bixbyite Sc2O3, migration of the Cu interstitial, path: the lowest for long-range travel, charge +2 by DFT (PBEsol) (remark: a rival form or path lies close; the supercell may bias an open shell's anisotropy; not checked against measurements) → lowest principal value of the elastic dipole difference, saddle point minus orientation-averaged ground state (positive = expansive) -5.0 eV, ΔP2 (ΔP1 ≤ ΔP2 ≤ ΔP3), principal values of the saddle-point elastic dipole minus the orientation-averaged ground-state dipole, positive = expansive 3.5 eV, highest principal value of the activation elastic dipole tensor (saddle point minus orientation-averaged ground state, positive for expansion) 7.2 eV